DFT (LDA) run on ordered GaP0.5As0.5 (#146), Hg_Ga center (site 3 of 4), doped with 12.5% mercury finished: calculated energy of the lowest unoccupied state relative to the highest occupied state = 0.000 eV
GFN1-xTB (tight binding) run on GaB5P6 (#1), Ge_B center (site 3 of 5), 1 out of 10 finished: calculated energy of the lowest unoccupied state relative to the highest occupied state = 0.000 eV